[DFT-PBE] Mo₂Ba₃O₇ [I4/mmm]: electronic DOS in a window of about ±0.4 eV centered on the Fermi energy = 0.371 states/eV per atom
[DFT-PBE] Ti₂ZrHfGe₄Si₄ [C2], uniaxially strained by -1.2% along [100]: electronic DOS in a window of about ±0.4 eV centered on the Fermi energy = 0.331 states/eV per atom
[WC] Si₇C [C2/m], under biaxial strain of +0.75% in the (001) plane: electronic DOS in a window of about ±0.4 eV centered on the Fermi energy = 0.087 states/eV per atom
[DFT-PBE] Mo₅WN₆ [C2/m]: electronic DOS in a window of about ±0.4 eV centered on the Fermi energy = 0.456 states/eV per atom
[DFT-PBEsol] TiPd2NiSi4 [Pm]: electronic DOS in a window of about ±0.4 eV centered on the Fermi energy = 0.440 states/eV per atom
[RPBE] WNbAl10 [P312] (remark: doubtful): electronic DOS in a window of about ±0.4 eV centered on the Fermi energy = 0.293 states/eV per atom
[DFT-PBE] Hf3Ta3Al6C10 [P-3m1]: electronic DOS in a window of about ±0.4 eV centered on the Fermi energy = 0.178 states/eV per atom
[DFT (LDA)] Sn₃Cu₆Ag₆Sb [Pmm2], under biaxial strain of -4.5% in the (001) plane, other dimensions fixed (remark: doubtful): electronic DOS in a window of about ±0.4 eV centered on the Fermi energy = 0.232 states/eV per atom